pristine W(110) slab, band of the skeletal bend at C bonded to two C, N and two W (mixed with the skeletal bend at W bonded to N and 10 W; the 2nd highest in wavenumber of 3 such; one mode per cell) at the reacting site after the step aniline → NHPh* + H* (aniline dissociates at a bond to H), 1.1 nm² per periodic cell | PBEsol (remark: not checked against measurements; the product may have lower forms) | IR intensity per cell from the dynamic dipole normal to the surface 0.1 km/mol
monoclinic HfO2 (P21/c), S on O's site next to Ta on Hf's site, charge 0, spin 1/2, on the O site with 3 Hf at a mean 2.08 Å, about C1 symmetry, nucleus: O with 1 Ta at 2.11 Å and 3 Hf at 2.14 to 2.25 Å, 2.11 Å from the atom with the most spin | r2SCAN on HSE06 geometries | Voronoi spin population of the atom 0.058 electrons
hydroxylated (101) face of α-cristobalite SiO2 with 4.9 OH nm⁻² present as single silanols, band of the rock of CH3 bonded to N (the 4th highest in wavenumber of 4 such; 3 modes per cell) at the reacting site after the step Hf-O-H* + SiH(NMe2)3 → Hf-O-SiH(NMe2)2* + HNMe2 (earlier: HfCl4 binds at O-H and loses Cl as HCl, then H2O replaces the grafted group's Cl with OH, releasing HCl (three times)), 1.6 nm² per periodic cell | PBEsol (remark: such values missed their lab check in r2SCAN+rVV10; the product may have lower forms) | harmonic band position averaged over modes with intensities as weights 1053 cm-1
α-aluminum(III) oxide, Mg-Zn pair (Mg_Al–Zn_Al), charge +1, spin 3/2, about C1 symmetry, nucleus: Al with 6 O at 1.83 to 1.99 Å, 6.6 Å from the atom with the most spin | HSE06 (remark: the isotropic part lacks core polarization) | a_iso(²⁷Al) -8.08 MHz | ²⁷Al anisotropic hyperfine constant b (A∥ = a + 2b) 0.38 MHz
β-Si3N4(0001) (OH: 6.0 nm⁻², NH: 6.0 nm⁻²), band of the antisymmetric N-C stretch of CH3 bonded to N (3 modes per cell) at the reacting site after the step O-H* + Hf(NMe2)4 → O-Hf(NMe2)3* + HNMe2, 1.5 nm² per periodic cell | PBEsol (remark: the product may have lower forms) | average interatomic distance in the bonds that stretch 1.446 angstrom
wurtzite AlN (P63mc), B on Al's site next to C on N's site, charge +2, Cs symmetry, local vibrational mode: the 2nd highest of 2 | PBEsol at r2SCAN's lattice | vibrational frequency in the harmonic approximation 1015 cm-1
amorphous In-Zn oxide (In:Zn = 2:1), In atom (bonded to 5 O; to 6 O without the defect; 2.86 Å from the defect) at interstitial H (charge +1; as a hydroxyl; nearest metals Zn at 2.4 Å, In at 2.8 Å, In at 2.8 Å, In at 2.9 Å and In at 3.2 Å) | LAK on r2SCAN geometries (remark: such values missed their lab check, which had only other elements; a learned potential made the glass) | ¹¹⁵In NMR quadrupolar coupling parameter C_Q -267 MHz
dissociation of adsorbed Al(CH3CH(CH2)CH3)2(Cp) into Al(CH3CH(CH2)CH3)(Cp) and CH3CH(CH2)CH3, both adsorbed, on Al-terminated NiAl(100) | r2SCAN+rVV10//rev-vdW-DF2 (remark: the same calculation in rev-vdW-DF2 missed its lab check; a bond is so stretched that an adsorbate may be little more than its pieces; an adsorbate's ring lies on the surface, and has nearly left its metal) | reaction barrier measured from the adsorbed reactant 0.59 eV
thermal ALD of cobalt on a Co(0001) surface from Co(iPr-amd)2 (iPr-amd = N,N'-diisopropylacetamidinate) followed by HCOOH, doses: 10 Pa for 2 s then 100 Pa for 10 s, with 5 s purges, iPr-amd: N,N'-diisopropylacetamidinate | a mean-field microkinetic model on optB88-vdW//rev-vdW-DF2 (worse than guessing on published processes) (remark: this model missed its lab check; the precursor already loosens a ligand as it lands; the model has no sink for the precursor's carbon, so any that stays limits growth; no sign that the precursor is stable; saturation is unsure, as dense layers rebuild the surface) | maximum ALD window temperature in a 50–400 °C scan 400 °C
HCHO(ads) → HCO(ads) + H(ads) on Me-amd-precovered (2.5 nm⁻²) Ir(111), 1.61 nm² cell, Me-amd: N,N'-dimethylacetamidinate | rev-vdW-DF2 (remark: not checked against measurements) | reaction energy with each species adsorbed separately -0.57 eV
bcc Mo Σ13 (510)[001] symmetric tilt grain boundary containing Sc, 1 solute atom per 0.76 nm² | PBEsol (remark: the same calculation in r2SCAN missed its lab check) | min E_seg vs. substitutional solute in bulk Mo (E_seg < 0: segregation favored) -0.97 eV
nitrogen-doped polar orthorhombic HfO2 (space group Pca2_1), N on 3.12% of anion sites, compensating V_O on 1.56% of O sites, (111) orientation, 0% equibiaxial strain, Hf32O61N2 simulation cell, homogeneous P reversal via Pbcm, O traversing the metal-ion planes | LDA (remark: the same calculation in r2SCAN+rVV10 missed its lab check; real films switch at far lower fields) | intrinsic coercive field from the maximum slope of the switching path, forward 22.0 MV/cm | intrinsic coercive field for backward switching, from the steepest slope of the energy path 21.4 MV/cm
P at the CSL interface of Mo(110) with two graphene layers, 1 solute per 1.12 nm², 16:22 surface-cell coincidence, twist 6.2°, graphene strain -0.1% and -2.6% | RPBE+D4 (remark: the same calculation in r2SCAN missed its lab check; an idealized interface, with no sites tried inside the graphene; its dispersion energy is unsure; its electronic state is unsure) | Rice-Wang ΔW_sep per solute, solute retained on the cleaved Mo surface (< 0 embrittling) -0.14 eV
a-AlOF, ligand transfer F* + SiHCl(CH3)2 → H* + SiFCl(CH3)2, which hands H to a top Al atom (originally bonded to 4 F and 2 O), 1.39 nm² slab cell | r2SCAN+rVV10 (remark: one site of one small amorphous model; the starting site has a lower form) | hydrogen-aluminum distance in the transition-state geometry, for the bond that forms 1.73 angstrom | silicon-fluorine distance in the transition-state geometry, for the bond that forms 1.90 angstrom | interatomic Si-H distance in the activated complex (bond cleaved by the reaction) 1.72 angstrom | lower bound for the TS imaginary mode (magnitude) 36 cm-1
hydroxylated monoclinic ZrO2(-111) with 2.3 singly coordinated (terminal) OH, 2.3 bridging OH and 2.3 H2O per nm², reaction O-H* + Zr(NMe2)4 → O-Zr(NMe2)3* + HNMe2 (first ligand exchange), in-plane supercell area 1.33 nm² | RPBE//r2SCAN+rVV10 (remark: r2SCAN+rVV10 missed its lab check on barriers; a barrierless path may exist; a lower path may exist; other bonds change too) | activation energy from the adsorbed state 0.05 eV | transition state energy with respect to the isolated reactants 1.33 eV | ΔE‡_rev (adsorbed products) 0.07 eV
gaseous Ti(CH2Ph)Cl3, name: (benzyl)trichlorotitanium | binary-encounter-Bethe (BEB) theory on Hartree-Fock orbitals with an ωB97M-V threshold (remark: not checked against measurements) | electron-impact ionization rate constant (Maxwellian EEDF, Te = 2 eV) 6.4e-16 m³/s | electron-impact ionization rate constant (Maxwellian EEDF, Te = 3 eV) 5e-15 m³/s | electron-impact ionization rate constant (Maxwellian EEDF, Te = 5 eV) 3.3e-14 m³/s | electron-impact ionization rate constant (Maxwellian EEDF, Te = 10 eV) 1.8e-13 m³/s